Simulation summary

## C₂PbSi₂Sn (space group P3m1), -3.6% axial strain in the [0001] direction
rev-vdW-DF2 results
mean transverse strain: 0.169 %

## ordered MgS₀.₈₇₅Se₀.₁₂₅ (space group P3m1), -0.5% axial strain in the [11̄00] direction
GGA-PBE results
mean transverse strain: 0.168 %

## gamma-MoC (space group P-6m2), -0.5% uniaxial strain along [0001]
GGA-PBE results
mean transverse strain: 0.101 %

## Al₂O₃ (space group R3̄), +2% axial strain in the [0001] direction
GGA-PBEsol results
mean transverse strain: -0.239 %

## MgO₆Zn₅ (space group P3m1), +2% axial strain in the [11̄00] direction
r²SCAN results
mean transverse strain: -0.691 %

## GaLuO₃ (space group P6₃/mmc), -1.2% axial strain in the [11̄00] direction
GGA-PBEsol results
mean transverse strain: 0.410 %

## Ba₂CuO₂Te (space group P4/mmm), -0.5% axial strain in the [001] direction
GGA-PBE results
mean transverse strain: 0.078 %

## SnGe (space group P63mc), -1.6% uniaxial strain along [11-20]
GGA-PBE results
mean transverse strain: 0.368 %

## Mo₃ReS₅Se₃ (space group P3m1), +2.4% axial strain in the [112̄0] direction
r²SCAN+D3(BJ) results
mean transverse strain: -0.526 %

## AuCoCu₂Sn₄ (space group P3m1), -2% axial strain in the [112̄0] direction
GGA-PBE results
mean transverse strain: 0.704 %

## IrMn₃ (space group P6₃/mmc), -0.75% axial strain in the [11̄00] direction
GGA-PBE results
mean transverse strain: 0.214 %

## Sn3Si3C4Ge2 (space group P3m1), +1% uniaxial strain along [1-100]
rev-vdW-DF2 results
mean transverse strain: -0.246 %

## ordered Ga₀.₅Al₀.₅N (space group P3m1), -2.25% axial strain in the [0001] direction
GGA-PBE results
mean transverse strain: 0.457 %

## CdO₆PbS₂ (space group Pm), +3% axial strain in the [001] direction
GGA-PBEsol results
mean transverse strain: -0.861 %

## FeNi₄Pd₂Pt (space group P4mm), +1.5% axial strain in the [001] direction
GGA-PBE results
mean transverse strain: -0.573 %

## CoMnPd₃Pt₃ (space group P4̄m2), -1.2% axial strain in the [001] direction
GGA-PBE results
mean transverse strain: 0.474 %